{"compound": "Cu4Zr2Se3S3", "space_group": "Cm", "system": "-4.5% biaxial strain in the (001) plane", "method": "PET-MAD-S 1.6 (machine-learned potential)", "remark": "without LO-TO splitting", "highest-frequency Γ mode without LO–TO splitting [1/cm]": 357}
{"compound": "Mg2PbSiPAs3", "space_group": "P1", "method": "r²SCAN", "remark": "without LO-TO splitting", "highest-frequency Γ mode without LO–TO splitting [1/cm]": 439}
{"compound": "Al7PAs5Sb", "space_group": "R3m", "method": "r²SCAN", "remark": "without LO-TO splitting", "highest-frequency Γ mode without LO–TO splitting [1/cm]": 441}
{"compound": "K2 O6 W1 Zr1", "space_group": "Fm3̄m", "method": "GGA-PBEsol", "remark": "without LO-TO splitting", "highest-frequency Γ mode without LO–TO splitting [1/cm]": 901}
{"compound": "H4SnNI3", "space_group": "R3", "system": "on the lattice of H4SnNBr3", "method": "GGA-PBEsol", "remark": "without LO-TO splitting", "highest-frequency Γ mode without LO–TO splitting [1/cm]": 3240}
{"compound": "Al1 Ga2 In3 Sb6", "space_group": "C222", "method": "PET-OMAD-S (machine-learned potential)", "remark": "without LO-TO splitting", "highest-frequency Γ mode without LO–TO splitting [1/cm]": 296}
{"compound": "Al5 As2 Bi3", "space_group": "R3m", "method": "PET-OMat-S (machine-learned potential)", "remark": "without LO-TO splitting", "highest-frequency Γ mode without LO–TO splitting [1/cm]": 340}
{"compound": "As1 Ge1 V1", "space_group": "I4mm", "method": "GGA-PBEsol", "remark": "without LO-TO splitting", "highest-frequency Γ mode without LO–TO splitting [1/cm]": 253}